Computed values

| Compound | Case | Method | Remark | q_Bader(attacked S) [e] | Bader effective charge of the departing S atom [e] | net atomic charge of the molecule's Br from Bader analysis [e] | QTAIM charge of the transferred H atom [e] |
|---|---|---|---|---|---|---|---|
| glassy GeS2 | reaction S-S + HBr → S-Br + H-S of one molecule with one S-S bond, at one 2.06 Å bond picked for a low product, with the attacked S bonded to 1 S and 1 Ge, and the leaving S to 1 S and 1 Ge at an angle of 114° to the bond, with the molecule beside it, before it reacts | r²SCAN+rVV10 | a learned potential made the glass | -0.29 | -0.31 | -0.14 | 0.16 |